Simulation summary

r²SCAN predicts that Y4MgAg2Zn in R-3m has a volume per atom of 24.4 A^3/atom.